Calculated properties

Task: estimate the r²SCAN+rVV10 result for tetrakis(dimethylamido)molybdenum adsorbed on a full inhibitor layer of butanethiol (bound by BuSH → C4H9* + S* + ½ H2; 2.7 per nm²), less one molecule per cell, on W(110) (clean surface) (1.48 nm² supercell) (remark: it binds more strongly between the inhibitors).
Answer: d(H_ads–W_surf), shortest 2.49 angstrom, precursor Mo height above the top non-hydrogen atom of the undisturbed layer 1.2 angstrom and net molecular charge in the adsorbed state (Bader partitioning) 0.23 e